First-principles data

Compound & Space group & Theory & Result \\
\hline
monoclinic Tl2AuAsSe4 & C2, no. 5 & r2SCAN+rVV10 & avg. Bader charge (Tl) 0.58 e; avg. Bader charge (Au) 0.00 e; avg. Bader charge (As) 0.59 e; avg. Bader charge (Se) -0.44 e \\
monoclinic magnesium platinum silicide MgPt3Si & Cm, no. 8 & r2SCAN & avg. Bader charge (Mg) 1.65 e; avg. Bader charge (Pt) -1.12 e; avg. Bader charge (Si) 1.70 e \\
Cu2Fe2Br7 & C2/c & r2SCAN+U+rVV10 & avg. Bader charge (Cu) 0.65 e; avg. Bader charge (Fe) 1.22 e; avg. Bader charge (Br) -0.53 e \\
hexagonal praseodymium copper silicide PrCuSi & P6_3/mmc, no. 194 & r2SCAN & avg. Bader charge (Pr) 1.58 e; avg. Bader charge (Cu) -0.55 e; avg. Bader charge (Si) -1.03 e \\
monoclinic cesium hafnium tungsten oxide Cs2HfW3O12 & C2, no. 5 & r2SCAN & avg. Bader charge (Cs) 0.92 e; avg. Bader charge (Hf) 2.76 e; avg. Bader charge (W) 3.14 e; avg. Bader charge (O) -1.17 e \\
tetragonal Rh-Ga-Al compound Rh3GaAl2 & P4/mmm, no. 123 & r2SCAN & avg. Bader charge (Rh) -1.61 e; avg. Bader charge (Ga) 0.65 e; avg. Bader charge (Al) 2.09 e \\
orthorhombic Cr-Au-In compound CrAu8In2 & Immm, no. 71 & r2SCAN & avg. Bader charge (Cr) 1.03 e; avg. Bader charge (Au) -0.36 e; avg. Bader charge (In) 0.93 e \\
CsGdSiS4 & P212121 & r2SCAN+rVV10 & avg. Bader charge (Cs) 0.84 e; avg. Bader charge (Gd) 1.96 e; avg. Bader charge (Si) 2.71 e; avg. Bader charge (S) -1.38 e \\
monoclinic Mg2UO2(PO4)2 & C2/m, no. 12 & r2SCAN & avg. Bader charge (Mg) 1.78 e; avg. Bader charge (U) 3.15 e; avg. Bader charge (P) 3.90 e; avg. Bader charge (O) -1.45 e \\
tetragonal strontium calcium gallium nitride SrCaGa2N2 & P4mm, no. 99 & r2SCAN & avg. Bader charge (Sr) 1.44 e; avg. Bader charge (Ca) 1.49 e; avg. Bader charge (Ga) 0.30 e; avg. Bader charge (N) -1.76 e \\
rhombohedral rubidium lanthanum protactinium telluride Rb4La3PaTe8 & R-3m, no. 166 & r2SCAN+rVV10 & avg. Bader charge (Rb) 0.78 e; avg. Bader charge (La) 1.74 e; avg. Bader charge (Pa) 1.85 e; avg. Bader charge (Te) -1.27 e \\
Y2NBr2Cl & C2/m & r2SCAN+rVV10 & avg. Bader charge (Y) 2.04 e; avg. Bader charge (N) -1.85 e; avg. Bader charge (Br) -0.72 e; avg. Bader charge (Cl) -0.78 e \\
tetragonal strontium palladium copper germanide Sr2Pd3CuGe4 & P-4m2, no. 115 & r2SCAN & avg. Bader charge (Sr) 1.41 e; avg. Bader charge (Pd) -0.60 e; avg. Bader charge (Cu) -0.10 e; avg. Bader charge (Ge) -0.23 e \\
monoclinic KEu(SO4)2·H2O & P2_1/c, no. 14 & r2SCAN & avg. Bader charge (K) 0.91 e; avg. Bader charge (Eu) 2.25 e; avg. Bader charge (H) 0.64 e; avg. Bader charge (S) 4.09 e; avg. Bader charge (O) -1.40 e \\
triclinic CuSeO3 & P-1, no. 2 & r2SCAN+U & avg. Bader charge (Cu) 1.28 e; avg. Bader charge (Se) 2.08 e; avg. Bader charge (O) -1.12 e \\
Ti2Mn2CoIrGe2 & P-4m2 & r2SCAN & avg. Bader charge (Ti) 1.36 e; avg. Bader charge (Mn) -0.08 e; avg. Bader charge (Co) -0.68 e; avg. Bader charge (Ir) -1.51 e; avg. Bader charge (Ge) -0.18 e \\
monoclinic Mg-Au-In compound Mg3Au6In & P2_1/m, no. 11 & r2SCAN & avg. Bader charge (Mg) 1.64 e; avg. Bader charge (Au) -0.92 e; avg. Bader charge (In) 0.64 e \\
hexagonal Pd-Ag-Au-In compound Pd2AgAu3In3 & P-62m, no. 189 & r2SCAN & avg. Bader charge (Pd) -0.39 e; avg. Bader charge (Ag) 0.05 e; avg. Bader charge (Au) -0.48 e; avg. Bader charge (In) 0.72 e \\
MnNi3Ga & C2/c & r2SCAN & avg. Bader charge (Mn) 0.64 e; avg. Bader charge (Ni) -0.30 e; avg. Bader charge (Ga) 0.25 e \\
Sc6AgAl3 & P21/m & r2SCAN & avg. Bader charge (Sc) 1.23 e; avg. Bader charge (Ag) -2.01 e; avg. Bader charge (Al) -1.78 e \\
LiGa & Fd-3m & r2SCAN & avg. Bader charge (Li) 0.85 e; avg. Bader charge (Ga) -0.85 e \\
ReTeSCl4 & I-4 & r2SCAN+rVV10 & avg. Bader charge (Re) 1.13 e; avg. Bader charge (Te) 1.23 e; avg. Bader charge (S) -0.41 e; avg. Bader charge (Cl) -0.49 e \\
Pt3In7 & Im-3m & r2SCAN & avg. Bader charge (Pt) -1.26 e; avg. Bader charge (In) 0.54 e \\
monoclinic mercury indium selenide HgIn2Se3 & C2/m, no. 12 & r2SCAN+rVV10 & avg. Bader charge (Hg) 0.06 e; avg. Bader charge (In) 1.05 e; avg. Bader charge (Se) -0.72 e \\
rhombohedral cobalt gold silicide Co2AuSi4 & R-3m, no. 166 & r2SCAN & avg. Bader charge (Co) -0.98 e; avg. Bader charge (Au) -0.53 e; avg. Bader charge (Si) 0.62 e \\
NZP-type CsHf2(PO4)3 & - & r2SCAN & avg. Bader charge (Cs) 0.91 e; avg. Bader charge (Hf) 2.86 e; avg. Bader charge (P) 3.91 e; avg. Bader charge (O) -1.53 e \\
monoclinic Hf-Zr-Rh compound Hf3Zr2Rh2 & C2/m, no. 12 & r2SCAN & avg. Bader charge (Hf) 0.87 e; avg. Bader charge (Zr) 0.97 e; avg. Bader charge (Rh) -2.28 e \\
tetragonal Ba-Pd-Ag-In compound Ba2PdAg3In4 & P-4m2, no. 115 & r2SCAN & avg. Bader charge (Ba) 1.30 e; avg. Bader charge (Pd) -0.82 e; avg. Bader charge (Ag) -0.66 e; avg. Bader charge (In) 0.05 e \\
HfW2Fe9 & R-3m & r2SCAN & avg. Bader charge (Hf) 1.66 e; avg. Bader charge (W) 0.20 e; avg. Bader charge (Fe) -0.23 e \\
cubic Mn-Ir-Zn compound MnIr2Zn & Fm-3m, no. 225 & r2SCAN & avg. Bader charge (Mn) 0.98 e; avg. Bader charge (Ir) -0.78 e; avg. Bader charge (Zn) 0.57 e \\
trigonal barium calcium tin oxide Ba3CaSn2O6 & P-3m1, no. 164 & r2SCAN & avg. Bader charge (Ba) 1.53 e; avg. Bader charge (Ca) 1.56 e; avg. Bader charge (Sn) 1.15 e; avg. Bader charge (O) -1.41 e \\
monoclinic Rb2SiTeSe2 & C2/m, no. 12 & r2SCAN+rVV10 & avg. Bader charge (Rb) 0.81 e; avg. Bader charge (Si) 1.83 e; avg. Bader charge (Te) -0.91 e; avg. Bader charge (Se) -1.27 e \\